{"formula": "polar orthorhombic (Pca21) HfO2 with Si on 6.25% of the cation sites", "case": "(001) film at -1% biaxial strain, one quasi-random Hf30Si2O64 cell, uniform polarization reversal through the tetragonal structure", "xc": "r2SCAN+rVV10", "remark": "the tetragonal structure is distorted", "average anion displacement during polarization switching, measured against the cations [Å]": 0.490, "average effective charge carried by an anion during switching [e]": -1.95}
{"formula": "cadmium-doped HfO2 in the polar Pca2_1 phase, Cd on 3.12% of cation sites with compensating V_O on 1.56% of O sites", "case": "cell relaxed to zero stress, single Hf31CdO63 SQS, all units switched together via the tetragonal structure", "xc": "r2SCAN+rVV10", "average anion displacement during polarization switching, measured against the cations [Å]": 0.541, "average effective charge carried by an anion during switching [e]": -1.95}
{"formula": "HfO2 (polar orthorhombic, No. 29) doped with Sc and Nb on 3.12% and 3.12% of the cation sites respectively", "case": "stress-free, single Hf30ScNbO64 special quasirandom structure, collective polarization reversal through the Pbcm intermediate with oxygen crossing the cation planes", "xc": "r2SCAN+rVV10", "average anion displacement during polarization switching, measured against the cations [Å]": 0.690, "average effective charge carried by an anion during switching [e]": -2.04}
{"formula": "HfO2 (polar orthorhombic, No. 29) doped with Y and Nb on 3.12% and 3.12% of the cation sites respectively", "case": "no applied stress, Hf30YNbO64 quasirandom supercell (one configuration), homogeneous reversal via polar-spacer layer interchange", "xc": "r2SCAN+rVV10", "average anion displacement during polarization switching, measured against the cations [Å]": 0.570, "average effective charge carried by an anion during switching [e]": -1.95}
{"formula": "antimony-doped ZrO2 in the polar Pca2_1 phase, Sb on 12.5% of cation sites with compensating V_O on 3.12% of O sites", "case": "stress-free, single Zr28Sb4O62 special quasirandom structure, collective polarization reversal through the Pbcm intermediate with oxygen crossing the cation planes", "xc": "r2SCAN+rVV10", "average anion displacement during polarization switching, measured against the cations [Å]": 0.796, "average effective charge carried by an anion during switching [e]": -2.11}
{"formula": "aluminum-doped HfO2 in the polar Pca2_1 phase, Al on 6.25% of cation sites with compensating V_O on 1.56% of O sites", "case": "cell relaxed to zero stress, single Hf30Al2O63 SQS, all units switched together via the tetragonal structure", "xc": "r2SCAN+rVV10", "remark": "the tetragonal structure is distorted", "average anion displacement during polarization switching, measured against the cations [Å]": 0.476, "average effective charge carried by an anion during switching [e]": -1.94}
{"formula": "yttrium-doped ZrO2 in the polar Pca2_1 phase, Y on 6.25% of cation sites with compensating V_O on 1.56% of O sites", "case": "(001) film, 0% biaxial strain, Zr30Y2O63 SQS cell, homogeneous polarization switching via the tetragonal phase", "xc": "r2SCAN+rVV10", "average anion displacement during polarization switching, measured against the cations [Å]": 0.528, "average effective charge carried by an anion during switching [e]": -1.97}
{"formula": "indium-doped wurtzite GaN (4.17% of cation sites)", "case": "σ = 0, Ga46In2N48 SQS (one configuration), homogeneous P reversal, wurtzite → h-BN-like → inverted wurtzite", "xc": "r2SCAN+rVV10", "average anion displacement during polarization switching, measured against the cations [Å]": 1.280, "average effective charge carried by an anion during switching [e]": -2.97}
{"formula": "lead-doped Hf0.5Zr0.5O2 in the polar Pca2_1 phase, Pb on 3.12% of cation sites with compensating V_O on 1.56% of O sites", "case": "stress-free, single Zr16Hf15PbO63 special quasirandom structure, collective polarization reversal through the Pbcm intermediate with oxygen crossing the cation planes", "xc": "r2SCAN+rVV10", "average anion displacement during polarization switching, measured against the cations [Å]": 0.680, "average effective charge carried by an anion during switching [e]": -2.06}
{"formula": "Pca2₁ Hf0.5Zr0.5O2 with 6.25% Ce on the cation sites", "case": "(111) film, -2% biaxial strain, Hf15Zr15Ce2O64 SQS cell, homogeneous polarization switching with polar and spacer layers interchanged", "xc": "r2SCAN+rVV10", "average anion displacement during polarization switching, measured against the cations [Å]": 0.572, "average effective charge carried by an anion during switching [e]": -1.96}
{"formula": "Hf0.5Zr0.5O2 (polar orthorhombic, No. 29) doped with La and Ta on 12.5% and 12.5% of the cation sites respectively", "case": "stress-free, single Hf12Zr12La4Ta4O64 special quasirandom structure, collective polarization reversal through the Pbcm intermediate with oxygen crossing the cation planes", "xc": "r2SCAN+rVV10", "remark": "the polar phase is strongly distorted", "average anion displacement during polarization switching, measured against the cations [Å]": 0.845, "average effective charge carried by an anion during switching [e]": -2.01}
{"formula": "polar orthorhombic (Pca21) ZrO2 with Sc on 3.12% of the cation sites and Ta on 3.12% of the cation sites", "case": "stress-free, one quasi-random Zr30ScTaO64 cell, uniform polarization reversal with the polar and spacer layers swapping roles", "xc": "r2SCAN+rVV10", "average anion displacement during polarization switching, measured against the cations [Å]": 0.573, "average effective charge carried by an anion during switching [e]": -1.97}
{"formula": "polar orthorhombic (Pca21) HfO2 with Al on 6.25% of the cation sites and compensating vacancies on 1.56% of the O sites", "case": "(111) film at +2% biaxial strain, one quasi-random Hf30Al2O63 cell, uniform polarization reversal through the tetragonal structure", "xc": "r2SCAN+rVV10", "remark": "the tetragonal structure is distorted", "average anion displacement during polarization switching, measured against the cations [Å]": 0.389, "average effective charge carried by an anion during switching [e]": -1.92}
{"formula": "polar orthorhombic (Pca21) Hf0.5Zr0.5O2 with W on 12.5% of the cation sites and compensating vacancies on 6.25% of the cation sites", "case": "stress-free, one quasi-random Zr14Hf12W4O64 cell, uniform polarization reversal with oxygen crossing the cation planes, through Pbcm", "xc": "r2SCAN+rVV10", "remark": "the polar phase is strongly distorted", "average anion displacement during polarization switching, measured against the cations [Å]": 0.870, "average effective charge carried by an anion during switching [e]": -2.06}
{"formula": "polar orthorhombic (Pca21) Hf0.5Zr0.5O2 with Ni on 9.38% of the cation sites and compensating vacancies on 4.69% of the O sites", "case": "stress-free, one quasi-random Zr15Hf14Ni3O61 cell, uniform polarization reversal through the tetragonal structure", "xc": "r2SCAN+rVV10", "average anion displacement during polarization switching, measured against the cations [Å]": 0.472, "average effective charge carried by an anion during switching [e]": -1.97}
{"formula": "Pca2₁ Hf0.5Zr0.5O2 with 6.25% Te on the cation sites", "case": "no applied stress, Hf15Zr15Te2O64 quasirandom supercell (one configuration), homogeneous reversal via polar-spacer layer interchange", "xc": "r2SCAN+rVV10", "average anion displacement during polarization switching, measured against the cations [Å]": 0.557, "average effective charge carried by an anion during switching [e]": -1.88}
{"formula": "calcium-doped Hf0.5Zr0.5O2 in the polar Pca2_1 phase, Ca on 9.38% of cation sites with compensating V_O on 4.69% of O sites", "case": "no applied stress, Zr15Hf14Ca3O61 quasirandom supercell (one configuration), homogeneous reversal via polar-spacer layer interchange", "xc": "r2SCAN+rVV10", "remark": "a more distorted form of the stress-free polar phase is lower; includes an atom's hop to another site", "average anion displacement during polarization switching, measured against the cations [Å]": 0.399, "average effective charge carried by an anion during switching [e]": -2.04}
{"formula": "aluminum-doped ZrO2 in the polar Pca2_1 phase, Al on 6.25% of cation sites with compensating V_O on 1.56% of O sites", "case": "+2% biaxially strained (001) film, disorder represented by a single Zr30Al2O63 SQS, concerted polarization flip via Pbcm as the oxygens pass between cations from one side of their plane to the other", "xc": "r2SCAN+rVV10", "remark": "the polar phase is strongly distorted", "average anion displacement during polarization switching, measured against the cations [Å]": 0.847, "average effective charge carried by an anion during switching [e]": -2.05}
{"formula": "polar orthorhombic (Pca21) ZrO2 with Ti on 6.25% of the cation sites", "case": "(111) film at -3% biaxial strain, one quasi-random Zr30Ti2O64 cell, uniform polarization reversal through the tetragonal structure", "xc": "r2SCAN+rVV10", "average anion displacement during polarization switching, measured against the cations [Å]": 0.605, "average effective charge carried by an anion during switching [e]": -1.98}
{"formula": "lutetium-doped wurtzite Ga0.75Sc0.25N (2.08% of cation sites)", "case": "σ = 0, Ga35Sc12LuN48 SQS (one configuration), homogeneous P reversal, wurtzite → h-BN-like → inverted wurtzite", "xc": "r2SCAN+rVV10", "average anion displacement during polarization switching, measured against the cations [Å]": 1.209, "average effective charge carried by an anion during switching [e]": -3.00}
{"formula": "La–Ce co-doped polar o-phase ZrO2 (Pca2_1) with La on 6.25% and Ce on 3.12% of cation sites, compensated by vacancies on 1.56% of O sites", "case": "no applied stress, Zr29La2CeO63 quasirandom supercell (one configuration), homogeneous reversal via polar-spacer layer interchange", "xc": "r2SCAN+rVV10", "average anion displacement during polarization switching, measured against the cations [Å]": 0.494, "average effective charge carried by an anion during switching [e]": -1.97}
{"formula": "La–Ce co-doped polar o-phase HfO2 (Pca2_1) with La on 6.25% and Ce on 3.12% of cation sites, compensated by vacancies on 1.56% of O sites", "case": "no applied stress, Hf29La2CeO63 quasirandom supercell (one configuration), homogeneous reversal via polar-spacer layer interchange", "xc": "r2SCAN+rVV10", "average anion displacement during polarization switching, measured against the cations [Å]": 0.506, "average effective charge carried by an anion during switching [e]": -1.94}
{"formula": "lanthanum-doped Hf0.5Zr0.5O2 in the polar Pca2_1 phase, La on 6.25% of cation sites with compensating V_O on 1.56% of O sites", "case": "-1% biaxially strained (111) film, disorder represented by a single Hf15Zr15La2O63 SQS, concerted polarization flip via Pbcm as the oxygens pass between cations from one side of their plane to the other", "xc": "r2SCAN+rVV10", "average anion displacement during polarization switching, measured against the cations [Å]": 0.676, "average effective charge carried by an anion during switching [e]": -2.03}
{"formula": "polar orthorhombic (Pca21) Hf0.5Zr0.5O2 with Ta on 3.12% of the cation sites and N on 1.56% of the anion sites", "case": "stress-free, one quasi-random Zr16Hf15TaO63N cell, uniform polarization reversal with the polar and spacer layers swapping roles", "xc": "r2SCAN+rVV10", "average anion displacement during polarization switching, measured against the cations [Å]": 0.571, "average effective charge carried by an anion during switching [e]": -1.97}